Computed values

Cs2AgAuTe2 (space group P-6m2) by DFT (PBEsol) -> E_form -0.65 eV per atom
IrRuSr8O12 (space group R-3) by MS0 (remark: doubtful: it includes the strain energy of another functional's geometry) -> E_form -2.45 eV per atom
HfW2CrN2 (space group P4mm) by MACE-MPA-0 (machine-learned potential) -> bulk modulus B0 286 GPa
diboron trisulfide (space group P3121) by DFT (PBEsol) -> reciprocal of the direction-averaged inverse hole effective mass 2.171 m₀, Voigt–Reuss–Hill shear modulus 23.59 GPa, Hill-averaged Young's modulus 55.91 GPa, elastic stiffness constant C11 69.64 GPa, elastic stiffness constant C12 20.23 GPa
Co3CuAl3 (space group R3m), -1.5% uniaxial strain along [0001] by DFT (r2SCAN) (remark: doubtful) -> cell volume per atom 12.4 Å3/atom
Ir3Fe (space group Pm-3m), (111) in-plane biaxial strain of +1.5% by DFT (PBEsol) -> net magnetization 0.00 μB/atom
NiMn4InSe8 (space group F-43m) by DFT (r2SCAN) (remark: doubtful) -> lowest zone-centre optic mode frequency (negative when imaginary) 65.67 1/cm
SnMg2Te4 (space group I-42m) by DFT (r2SCAN) -> bulk modulus B0 22 GPa